DFT results

| Crystal | Space group | System | Functional | Result |
|---|---|---|---|---|
| Zr₃NiPt₂ | Cmcm, no. 63 | - | r²SCAN | energy of formation -0.94 eV/atom |
| Mn₄AlSi₃N₈ | P1, no. 1 | neutral N monovacancy, N-rich conditions | r²SCAN | defect formation energy 2.55 eV |